{"formula": "thiospinel CuIr2S4", "sg": "Fd-3m, #227", "case": "wavelength: 633, thickness: 10", "xc": "r2SCAN+rVV10", "a* value": -1, "CIELAB b*": -2, "chroma": 3, "solar absorption efficiency of a flat surface [%]": 64, "T_vis (daylight, 10 nm thick film) [%]": 43, "width of the hyperbolic energy window [eV]": 0.00}
{"formula": "zinc-blende ZnS", "sg": "F-43m", "xc": "TASK", "calculated Eg^dir − Eg (TASK) [eV]": 0.00}
{"formula": "CuSn2As3", "sg": "Cc, #9", "xc": "Meep, on r2SCAN", "WGP extinction ratio at 248 nm [dB]": 30.2, "wire-grid polarizer transmittance at 248 nm [%]": 50}
{"formula": "Ho3CoO6", "sg": "R-3, #148", "xc": "r2SCAN", "remark": "4f moments left out", "magnetization M [μB per atom]": 0.00}
{"formula": "MAX-phase Zr2InN", "xc": "r2SCAN with the coupling to phonons", "Sommerfeld coefficient γ (r2SCAN, SOC-corrected where applicable) [mJ/(mol K²)]": 5.50}
{"formula": "Ta4BeAl", "sg": "P4/mcc", "xc": "HSE06, intrinsic part, bands filled at 300 K", "HSE06 SHC [ħ/e S/cm]": -377, "collinear spin Hall conductivity from HSE06 with spins parallel to the spin current [ħ/e S/cm]": 165}
{"formula": "Ni2GeO4", "sg": "Pnma", "xc": "HSE06", "mean free path above which phonons carry half of the heat at 300 K (Boltzmann transport, HSE06) [nm]": 49.7, "four-phonon scattering fraction for heat-carrying phonons at 300 K (BTE, HSE06) [%]": 4.2}
{"formula": "Lu2CdS4", "sg": "Fd-3m", "xc": "r2SCAN", "formation enthalpy [eV atom⁻¹]": -1.92}
{"formula": "iron mononitride", "sg": "F-43m, #216", "xc": "r2SCAN", "calculated band gap [eV]": 0.13}
{"formula": "CeHf7O16", "sg": "P1, #1", "xc": "r2SCAN", "G-modulus [GPa]": 105, "modulus of elasticity in tension [GPa]": 270}
{"formula": "KSn2", "sg": "P-3m1, #164", "xc": "r2SCAN", "magnetization M [μB per atom]": 0.00}
{"formula": "β-indium(II) selenide", "sg": "P63/mmc, #194", "xc": "strained cells' levels (r2SCAN, without spin-orbit coupling)", "deformation potential E_def of the valence band [eV]": 2.7}
{"formula": "Sc4Se3S2", "sg": "C2/m, #12", "xc": "r2SCAN", "line resistivity at 8 nm linewidth and 300 K (square cross-section, r2SCAN with any spin-orbit coupling correction) [uOhm cm]": 71.1, "Drude relaxation time at 300 K (r2SCAN, with any spin-orbit correction) [fs]": 9.3, "phonon-limited resistivity at 77 K from the Ziman formula (r2SCAN, including any spin-orbit correction) [uOhm cm]": 7.16, "Drude plasma frequency from r2SCAN, SOC-corrected where applicable [eV]": 3.17, "phonon-limited TCR at 300 K [% per K]": 0.371, "ratio of worst-direction to best-direction resistivity in r2SCAN, after any SOC correction": 1.32}
{"formula": "LaBiO3", "sg": "R3c, #161", "xc": "HSE06", "calculated direct band gap [eV]": 4.48}
{"formula": "Sn2SeS", "sg": "P21/m, #11", "xc": "r2SCAN", "volume per atom [Å^3/atom]": 26.6}
{"formula": "BaLa2O4", "sg": "Pnma", "xc": "r2SCAN+rVV10", "G-modulus [GPa]": 42, "modulus of elasticity in tension [GPa]": 108}
{"formula": "LiSrCd4", "sg": "P-6m2, #187", "xc": "Meep, on r2SCAN", "WGP extinction ratio at 248 nm [dB]": 11.7, "wire-grid polarizer transmittance at 248 nm [%]": 40}
{"formula": "Mg6SiO8", "sg": "Fm-3m, #225", "xc": "r2SCAN", "electronic contribution to the dielectric constant": 2.87, "lowest zone-center optical phonon frequency [cm⁻¹]": 221, "highest phonon frequency at Γ with the non-analytical term correction [cm⁻¹]": 806, "mean wavenumber of the polar vibrational modes [cm⁻¹]": 426}
{"formula": "Ba4In2Te2S5 (100)", "sg": "P4/mbm, #127", "xc": "r2SCAN+rVV10", "IP [eV]": 5.10}
{"formula": "Rb5Bi2Sb2", "sg": "C2/m, #12", "xc": "r2SCAN+rVV10", "magnetization M [μB per atom]": 0.00}
{"formula": "Ti5BSb3", "sg": "P63/mcm, #193", "xc": "r2SCAN", "bulk modulus [GPa]": 126}
{"formula": "HgBi2", "sg": "P-3m1, #164", "xc": "r2SCAN", "volume per atom [Å^3/atom]": 34.0}
{"formula": "LiGeSbTe3", "sg": "Imm2, #44", "xc": "r2SCAN", "D_calc [g/cm^3]": 5.75, "E_hull (compound itself excluded from the hull) [meV atom⁻¹]": 51, "cohesive energy [eV atom⁻¹]": 2.80, "DOS at EF [per eV per atom]": 0.03}
{"formula": "LaY7O12", "sg": "C2/c, #15", "xc": "HSE06", "formation enthalpy [eV atom⁻¹]": -3.68}